DFT results

Crystal  Symmetry  System  Functional  Net spin on all the C atoms [electrons]  Net spin on all the Ni atoms [electrons]  Net spin on all the Si atoms [electrons]
4H-SiC  P63mc  interstitial Ni, 4H polytype, charge +1, spin 1/2, about Cs symmetry  HSE06  0.32  0.64  0.04